Simulation summary

LDA run on Ti2NbAl9 (C2/m, monoclinic) finished: near-Fermi-level density of states (DOS, window half-width ≈ 0.4 eV) = 0.363 states/eV per atom
AM05 run on Ir3Si (I4/mcm, tetragonal), Cd_Ir defect (12-fold site), 16.7% Cd substitution finished: near-Fermi-level density of states (DOS, window half-width ≈ 0.4 eV) = 0.491 states/eV per atom